compound	case	theory	remark	standard Gibbs energy change at 25 °C [kJ/mol]
aqueous conversion of [MoO(HPO4)(H2O)4] (distorted octahedral, singlet, ligand bound by 1 phosphoryl O, protonated at phosphoryl O) to [Mo(HPO4)(OH)2(H2O)3] (octahedral, triplet, ligand bound by 1 phosphoryl O, protonated at phosphoryl O)	balanced by liquid water; ligand, in any protonation state: phosphate	ωB97M-V/SMD//B3LYP-D4 with no outer waters	not checked against measurements	0.1
aqueous conversion of [Ti(C2O4)3]²⁻ (distorted octahedral, singlet, ligand bound by 6 carboxyl O) to [Ti(C2HO4)(C2O4)2(OH)]²⁻ (octahedral, singlet, ligand bound by 5 carboxyl O, protonated at carboxyl O)	balanced by liquid water; ligand, in any protonation state: oxalate	PBE0-D3(BJ)/SMD//B3LYP-D4 with no outer waters	not checked against measurements	27.8